First-principles data

crystal	symmetry	system	experiment	functional	remark	result
Ca$_3$CuN$_2$O(110) surface	P4/mmm, No. 123	9.8 Å film	-	HISS	-	work function Φ 3.4 eV
Sc$_2$ZrCoCu$_2$Al$_3$(010) surface	Amm2, No. 38	11.3 Å film	-	r2SCAN	-	near-Fermi-level density of states (DOS, window half-width ≈ 0.2 eV) 0.749 states/eV per atom
CuAs3O8	C2/m	Ge substituting for As (6-fold site), 1 in 12	-	r2SCAN	-	unit-cell edge length a 8.033 Å; unit cell dimension b 5.294 Å; cell parameter along the c axis 7.107 Å; ⟨d⟩ from the doped site to its 6 NNs 1.884 Å; volume change per atom -5.041 %
LaInF$_6$	Fm-3m, No. 225	neutral $\mathrm{H_{i}}$, 32-atom cell	-	r2SCAN	doubtful: two programs disagree under PBEsol	largest local magnetic moment (spin contribution) 0.913 μB
Sc$_6$PtSe$_5$	C2/m, No. 12	neutral $\mathrm{V_{Se}}$ (site 1 of 3), 36-atom cell	-	PBEsol	-	near-Fermi-level density of states (DOS, window half-width ≈ 0.4 eV) 0.555 states/eV per atom
MgLuNO	P4/mmm	-	-	PBEsol	-	G$_H$ 130.1 GPa; VRH Young's modulus 309.7 GPa; second-order elastic constant C$_{11}$ 326.0 GPa; second-order elastic constant C$_{12}$ 64.69 GPa; second-order elastic constant C$_{13}$ 88.54 GPa; second-order elastic constant C$_{33}$ 370.9 GPa
Ga3N2As	P63mc	Mn substituting for Ga (next to 4 N), 1 in 24	-	r²SCAN+rVV10	-	substitutional energy -0.7 eV
Ba$_2$N$_2$F(010) surface	C2/c, No. 15	6.2 Å film	-	r2SCAN	-	near-Fermi-level density of states (DOS, window half-width ≈ 0.2 eV) 0.583 states/eV per atom
Fe$_3$Pt$_2$Ni(100) surface	C2/m, No. 12	19.2 Å film	-	r2SCAN	-	near-Fermi-level density of states (DOS, window half-width ≈ 0.2 eV) 0.615 states/eV per atom; near-E$_F$ spin polarization -53.91 %; largest local magnetic moment (spin contribution) 3.254 μB
HfTiNiSi$_2$(100) surface	I-4m2, No. 119	5.7 Å film	-	HSE06	-	theoretical electronic band gap 0.0 eV
ScZr$_2$Au$_6$	C2/m, No. 12	-	-	r2SCAN	-	unit-cell edge length a 5.005 Å; unit cell dimension b 15.52 Å; cell parameter along the c axis 5.012 Å
Hf2SnSe4Te2	P3m1	Zr substituting for Hf (next to 3 Se and 3 Te), 1 in 8	-	r2SCAN	-	near-Fermi-level density of states (DOS, window half-width ≈ 0.4 eV) 0.171 states/eV per atom
CoFe	P-6m2	neutral Fe vacancy, 36-atom cell, Co-rich	-	SevenNet-0 (machine-learned potential)	-	energy of formation 1.3 eV
Y$_6$P$_5$As	C2/m, No. 12	-	-	r²SCAN+D3(BJ)-ATM	-	near-Fermi-level density of states (DOS, window half-width ≈ 0.4 eV) 0.077 states/eV per atom
Hf$_3$TiS$_3$Se$_5$	Pm, No. 6	-	-	TM	doubtful: it includes the strain energy of another functional's geometry	ΔE$_f$ -1.4 eV per atom
Mn$_3$Au$_4$	I4/mmm, No. 139	substitutional vanadium impurity at the Mn site (14-fold site), 1 in 15	-	PET-OMat-S (machine-learned potential)	not the ground state	substitutional energy 0.4 eV
V$_5$Cr$_4$(110) surface	I4/mmm, No. 139	12.3 Å film	-	LDA	doubtful: it includes the strain energy of another functional's geometry	surface energy σ 3.2 J/m²
Zr$_4$SnC$_2$Sb(11-20) surface	P-6m2, No. 187	6.7 Å film	-	PBEsol	-	surface energy σ 2.0 J/m²
ScHfIrCo	F-43m	(110) surface, 4.5 Å film	-	BEEF-vdW	-	net spin moment 0.0 μB per atom
TaTe2Se2	Pma2	-	-	r2SCAN	-	near-Fermi-level density of states (DOS, window half-width ≈ 0.4 eV) 0.285 states/eV per atom; formation energy referenced to the P4/mcc phases of TaTe$_4$ and TaSe$_4$ -6.236 meV atom⁻¹
Pd$_6$Sn$_2$Te	P-62m, No. 189	-	-	r²SCAN-L	-	near-Fermi-level density of states (DOS, window half-width ≈ 0.4 eV) 0.366 states/eV per atom
Ca$_2$Pt$_4$ZnSn$_3$	P-4m2, No. 115	neutral $\mathrm{V_{Sn}}$ (5-fold site), 30-atom cell, from the pure elements	-	rev-vdW-DF2	doubtful: it includes the strain energy of another functional's geometry	energy of formation 1.0 eV
Sr2PdIn2Sn4	I4/mmm	(101) surface, 5.7 Å film	-	PBEsol	-	work function Φ 3.3 eV
Al	P31m	In substituting for Al (site 1 of 4), 1 in 54	-	PBEsol	-	unit-cell edge length a 7.806 Å; cell parameter along the c axis 2.855 Å; ⟨d⟩ from the doped site to its 11 NNs 2.889 Å; volume change per atom 1.096 %
TaRh(101) surface	P4/mmm, No. 123	4.6 Å film	-	r2SCAN	-	surface energy σ 2.3 J/m²
U2Co3Si	P63/mmc	-	a = 5.139, c = 7.585 Å (MgZn2 type)	PBEsol	-	unit-cell edge length a 5.037 Å; cell parameter along the c axis 7.436 Å
NbSe$_2$Br$_2$	C2/m, No. 12	2D sheet, 1 layer	-	PET-OMAD-S+D3(BJ) (machine-learned potential)	-	ΔE$_f$ -0.8 eV per atom
FeSeS(001) surface	P2$_1$3, No. 198	5.5 Å film	-	TASK	doubtful: the result may owe much to the strain of another method's geometry	theoretical electronic band gap 1.1 eV
CaMgB$_8$	Pmn2$_1$, No. 31	-	-	r2SCAN	-	average distance d$_{avg}$ from Ca to the 11 nearest atoms 2.687 Å
Rh$_4$SiP	R-3m, No. 166	-	-	HISS	-	near-Fermi-level density of states (DOS, window half-width ≈ 0.4 eV) 0.326 states/eV per atom
ZrAgAl(11-20) surface	P6$_3$/mmc, No. 194	9.1 Å film	-	LDA	-	work function Φ 4.6 eV
Ca$_5$Ir$_3$O$_{12}$	P-62m, No. 189	$\mathrm{Sn_{Ir}}$, 1 in 6	-	r²SCAN+SOC	doubtful: it includes the strain energy of another functional's geometry	substitutional energy -2.4 eV